- In7Ga3 in P-1, (1-20) surface, ending in In7Ga3 over In7Ga3: r²SCAN workfunction 4.0 eV
- Ti4InN in Cmcm, (010) surface, ending in 2 Ti over TiInN: r²SCAN workfunction 3.6 eV
- Mg3RhPd2 in P4/mmm, (001) surface, ending in Pd over Mg: r²SCAN workfunction 4.3 eV
- HgCdTeSe in R3m, (0001) surface, ending in Te over Hg: r²SCAN+rVV10 workfunction 5.8 eV
- manganese(III) sulfide in R-3, (0001)-oriented surface, top layer Mn, then 3 S: r²SCAN workfunction 3.4 eV
- Sr-Ca-Mg compound Sr4Ca3Mg in P4/mmm, (100)-oriented surface, top layer 4 Sr, then Ca3Mg: r²SCAN workfunction 2.6 eV
- ZrAl3-type MgPd3, (001)-oriented surface, top layer MgPd, then 2 Pd: r²SCAN workfunction 4.4 eV
- Y-Rh-Al compound Y10RhAl3 in P6_3/mmc, (10-10)-oriented surface, top layer Y, then 2 Al: r²SCAN workfunction 3.4 eV
- barium nickel phosphide BaNi9P5 in P6_3/mmc, (0001)-oriented surface, top layer Ba, then P: r²SCAN workfunction 2.3 eV
- V4AlC2P in P-6m2, (10-10) surface, ending in P (out of V2P) over 2 V (out of V2Al) and 2 C: r²SCAN workfunction 4.7 eV
- Au-Sn compound AuSn4 in I4_1/a, (101)-oriented surface, top layer a half layer of Sn, then Sn, Sn, Sn and Au: r²SCAN workfunction 4.2 eV
- calcium palladium germanide Ca2Pd3Ge in R-3m, (10-11)-oriented surface, top layer Pd, then Ca: r²SCAN workfunction 3.2 eV